{"compound": "Sr3InO", "space_group": "Pm-3m", "method": "SevenNet-l3i5 (machine-learned potential)", "longitudinal wave speed c_L in a polycrystal [km s⁻¹]": 3.812, "isotropic aggregate V_S [km s⁻¹]": 2.162, "Θ_D (elastic) [K]": 233.3}
{"compound": "NbCoGe", "space_group": "F-43m", "method": "r2SCAN", "longitudinal wave speed c_L in a polycrystal [km s⁻¹]": 6.457, "isotropic aggregate V_S [km s⁻¹]": 3.642, "Θ_D (elastic) [K]": 487.3}
{"compound": "La₂YLuO₄Te₂", "space_group": "Amm2, orthorhombic", "method": "PBEsol", "longitudinal wave speed c_L in a polycrystal [km s⁻¹]": 4.165, "isotropic aggregate V_S [km s⁻¹]": 2.156, "Θ_D (elastic) [K]": 265.4}
{"compound": "ordered In₀.₂₅Al₀.₂₅Ga₀.₅P₀.₇₅Sb₀.₂₅", "space_group": "Pm, monoclinic", "method": "r2SCAN", "longitudinal wave speed c_L in a polycrystal [km s⁻¹]": 5.423, "isotropic aggregate V_S [km s⁻¹]": 3.103, "Θ_D (elastic) [K]": 357.6}
{"compound": "Ba3RaF8", "space_group": "Pm-3m", "method": "PBEsol", "longitudinal wave speed c_L in a polycrystal [km s⁻¹]": 4.109, "isotropic aggregate V_S [km s⁻¹]": 2.124, "Θ_D (elastic) [K]": 262.0}
{"compound": "ordered Ba₀.₇₅Sr₀.₂₅Se₀.₇₅Te₀.₂₅", "space_group": "Immm, orthorhombic", "method": "PBEsol", "longitudinal wave speed c_L in a polycrystal [km s⁻¹]": 3.700, "isotropic aggregate V_S [km s⁻¹]": 2.116, "Θ_D (elastic) [K]": 212.5}
{"compound": "Mg₂PbSiP₄", "space_group": "I4̄, tetragonal", "method": "PBEsol", "longitudinal wave speed c_L in a polycrystal [km s⁻¹]": 5.220, "isotropic aggregate V_S [km s⁻¹]": 2.712, "Θ_D (elastic) [K]": 316.1}
{"compound": "PtSbAs", "space_group": "P2₁3, cubic", "method": "SevenNet-l3i5 (machine-learned potential)", "longitudinal wave speed c_L in a polycrystal [km s⁻¹]": 3.908, "isotropic aggregate V_S [km s⁻¹]": 1.829, "Θ_D (elastic) [K]": 222.4}